## BaMg₁₇Y (R3m, rhombohedral)
r2SCAN results
E_f: -0.04 eV per atom

## (NH3OH)Cl (P21/c)
r2SCAN+rVV10 results
E_f: -0.59 eV per atom
experiment: formation enthalpy -318 kJ/mol (solid, 298 K)

## Ag₂AlF₆Na (R-3, rhombohedral)
r2SCAN results
E_f: -2.65 eV per atom

## B₂CaMnO₆ (R-3, rhombohedral)
r2SCAN+U results
E_f: -2.65 eV per atom